{"compound": "4H-SiC", "space_group": "P63mc", "system": "vacancy of Si, in its lowest form at each charge", "method": "DFT-r2SCAN", "remark": "its two charges lie on unlike sites or axes; not checked against measurements", "trap level E_t − E_v (-/2-) [eV]": 1.98, "pressure coefficient of the (-1/-2) transition level relative to the valence band maximum [meV/GPa]": 7, "d(E_C − E_T)/dp, -1/-2 level [meV/GPa]": -4}
{"compound": "alpha-GeSe", "space_group": "Pnma", "system": "interstitial Cr", "method": "r2SCAN+rVV10 with HSE06 band edges", "remark": "a lower state may be missing; less sure for a partly filled d or f shell", "trap level E_t − E_v (2+/+) [eV]": 0.53, "trap depth E_c − E_t (2+/+) [eV]": 0.82, "trap level E_t − E_v (+/0) [eV]": 0.98, "trap depth E_c − E_t (+/0) [eV]": 0.38}
{"compound": "2H-MoTe2", "space_group": "P63/mmc", "system": "B on Te's site", "method": "DFT-HSE06", "trap level E_t − E_v (0/-) [eV]": 0.36, "trap depth E_c − E_t (0/-) [eV]": 0.85}
{"compound": "ceria (cerium(IV) oxide)", "space_group": "Fm-3m", "system": "B_Ce defect", "method": "DFT-HSE06", "remark": "r2SCAN misplaces the host's 4f levels; the host's gap may be too narrow; not checked against measurements", "trap level E_t − E_v (3+/-) [eV]": 1.65, "trap depth E_c − E_t (3+/-) [eV]": 1.98}
{"compound": "N on O's site in amorphous In-Zn oxide (In:Zn = 1:1)", "system": "mean over sites", "method": "DFT-HSE06", "remark": "a learned potential made the glass; not checked against measurements, and a related check on crystals missed", "trap level E_t − E_v (+/-) [eV]": 1.49}
{"compound": "cubic indium sesquioxide", "system": "nearest-neighbor C_O–C_O pair, in its lowest form at each charge", "method": "DFT-r2SCAN", "remark": "not checked against measurements", "trap level E_t − E_v (4+/2+) [eV]": 0.59, "pressure coefficient of the (+4/+2) transition level relative to the valence band maximum [meV/GPa]": -39, "d(E_C − E_T)/dp, +4/+2 level [meV/GPa]": 73}
{"compound": "t-zirconium oxide", "system": "vanadium dopant on a Zr site", "method": "G0W0@r2SCAN + r2SCAN relaxation energies", "remark": "less sure for a partly filled d or f shell; a charge may not be stable; the host's gap may be too narrow; not converged with the cell's size; not checked against measurements", "trap level E_t − E_v (+/0) [eV]": 2.91}
{"compound": "Si2ON2", "space_group": "Cmc21", "system": "interstitial Mo", "method": "r2SCAN with HSE06 band edges", "remark": "a lower state may be missing; less sure for a partly filled d or f shell; a charge may not be stable; the host's gap may be too narrow", "trap level E_t − E_v (-/2-) [eV]": 5.57, "trap depth E_c − E_t (-/2-) [eV]": 1.05}
{"compound": "ferroelectric lithium metatantalate", "space_group": "R3c", "system": "Ru_Li defect", "method": "DFT-HSE06", "remark": "less sure for a partly filled d or f shell; the host's gap is unsure", "trap level E_t − E_v (4+/3+) [eV]": 1.80, "trap depth E_c − E_t (4+/3+) [eV]": 3.69, "trap level E_t − E_v (3+/2+) [eV]": 2.48, "trap depth E_c − E_t (3+/2+) [eV]": 3.01, "trap level E_t − E_v (2+/+) [eV]": 3.05, "trap depth E_c − E_t (2+/+) [eV]": 2.44}
{"compound": "zinc monoxide", "system": "V_Zn defect, net spin 3 μB at charge +1 and 2 μB at charge 0", "method": "DFT-HSE06", "trap level E_t − E_v (+/0) [eV]": 0.35, "trap depth E_c − E_t (+/0) [eV]": 2.20}
{"compound": "As-for-S substitution in a freestanding 1T-phase PtS2 monolayer", "method": "DFT-HSE06", "remark": "such values missed their lab check", "trap level E_t − E_v (+/0) [eV]": 0.11, "trap depth E_c − E_t (+/0) [eV]": 2.58, "vacuum-referenced (+1/0) charge transition level [eV]": -6.91, "trap level E_t − E_v (0/-) [eV]": 1.25, "trap depth E_c − E_t (0/-) [eV]": 1.44, "vacuum-referenced (0/-1) charge transition level [eV]": -5.77}
{"compound": "Sb_Sn in free-standing puckered monolayer SnSe", "method": "dielectric-dependent range-separated hybrid r2SCAN", "remark": "one charge is never the lowest in HSE06 (negative U); such values missed their lab check", "trap level E_t − E_v (+/0) [eV]": 1.42, "trap depth E_c − E_t (+/0) [eV]": 0.77, "vacuum-referenced (+1/0) charge transition level [eV]": -3.67, "trap level E_t − E_v (0/-) [eV]": 1.12, "trap depth E_c − E_t (0/-) [eV]": 1.07, "vacuum-referenced (0/-1) charge transition level [eV]": -3.96}